hydroxylated monoclinic HfO2(-111), with 2.3 terminal OH and 2.3 bridging OH per nm², surface O atom (bonded to 3 Hf, and to Zr of the adsorbate; 1.4 Å below the adsorbate-free surface's top heavy atom) beside the adsorbed product of the step O-H* + O-Zr(C5H5)(NMe2)2* → (O)2Zr(C5H5)(NMe2)* + HNMe2 (earlier: ZrCp(NMe2)3 binds at O-H and loses NMe2 as HNMe2), coverage 0.76 per nm² by PBEsol ΔSCF on r²SCAN+rVV10 geometries (remark: its lab check passed, but had no case like this; the product may have lower forms) → core-level O 1s binding energy (from the vacuum level of the adsorbate-free surface, calibrated to one measured line) 534.95 eV, core-level O 1s binding-energy shift (relative to the substrate's own line) -0.39 eV
α-cristobalite SiO2 (101) with silanol number α_OH = 4.9 nm⁻² (single silanols), surface O atom (bonded to H and Si, and to V of the adsorbate; level with the adsorbate-free surface's top heavy atom) beside the adsorbed product of the step O-VO(OiPr)2* + H → O-VO(OiPr)(OCMe2)* + H2 (earlier: VO(OiPr)3 binds at O-H and loses OiPr as iPrOH), areal coverage of 0.61 per square nanometer by HSE06 ΔSCF on r²SCAN+rVV10 geometries (remark: its lab check passed, but had no case like this; the product may have lower forms) → core-level O 1s binding energy (from the vacuum level of the adsorbate-free surface, calibrated to one measured line) 539.11 eV, core-level O 1s binding-energy shift (relative to the substrate's own line) 1.16 eV